{"compound": "CTa", "space_group": "#225", "system": "In interstitial", "method": "optB86b-vdW on r²SCAN geometries", "remark": "not checked against measurements; it pushes an atom of C off its site", "dissolution energy of In, referenced to bulk In [eV]": 12.56}
{"compound": "a-GaZnO (Ga:Zn = 5:1)", "system": "Ga atom (bonded to 4 O at 1.84 to 1.88 Å) (the lower in coupling of 2 such), defect-free, quenched sample 3", "method": "r2SCAN meta-GGA", "remark": "such values missed their lab check; a learned potential made the glass", "C_Q (e²qQ/h) of ⁷¹Ga [MHz]": -8.3, "electric field gradient asymmetry parameter": 0.87}